B₂S₃ (space group Ama2, no. 40)
functional: optB86b-vdW
magnetic moment: 0.00 μB per atom

Ga₇Ni₂Mn₇ (space group Pmm2, no. 25)
functional: DFT-r2SCAN
magnetic moment: 0.00 μB per atom

Ca9La2O12 (space group P-3m1)
functional: DFT-HSE06
magnetic moment: 0.00 μB per atom

Sc3V2Si3 (space group P63/mcm)
functional: DFT-r2SCAN
magnetic moment: 0.00 μB per atom

Au₄Ru₃V₉ (space group P4mm, no. 99)
functional: DFT-r2SCAN
magnetic moment: 0.00 μB per atom

PuBO3 (space group R-3c)
functional: DFT-r2SCAN
remark: the magnetic order is undecided
magnetic moment: 1.00 μB per atom

Pt4ZnSn7 (space group P-43m)
functional: BEEF-vdW
magnetic moment: 0.00 μB per atom

WCsS₃ (space group Immm, no. 71)
functional: r²SCAN+rVV10
magnetic moment: 0.00 μB per atom